First-principles data

Compound & Space group & Case & Method & Remark & Result \\
\hline
WZ aluminum arsenide & - & +3% biaxial strain parallel to (0001), zero out-of-plane strain & revPBE+D3(BJ) & - & strain energy per atom 22.26 meV/atom; average in-plane normal stress (+ tensile, − compressive) 5.044 GPa \\
CoVTe4 & No. 65 & - & PW91 & - & heat of formation 0.01 eV atom⁻¹ \\
InGaAl2O6 & No. 146 & at 2.5 gigapascals & DFT (PBEsol) & - & cell volume per atom 9.7 Å³ per atom \\
AlNO4 & No. 152 & - & DFT (PBE) & doubtful & computed minimum direct band gap 5.436 eV \\
V2Zr2C3N & R-3m & - & DFT (PBEsol) & - & DOS near E_F (about ±0.2 eV) 0.523 states/eV per atom \\
SnWS2Se2 & No. 8 & - & rVV10 & - & cell volume per atom 24.1 Å³ per atom \\
Co3PdSi4 & No. 146 & +2% biaxial strain parallel to (10-10), zero out-of-plane strain & GFN1-xTB (tight binding) & - & strain energy per atom 10.11 meV/atom; average in-plane normal stress (+ tensile, − compressive) 6.082 GPa \\
chromium monoxide (CrO) & No. 131 & +1.6% biaxial strain parallel to (001), zero out-of-plane strain & SCAN & - & CBM effective mass 0.92 m₀ \\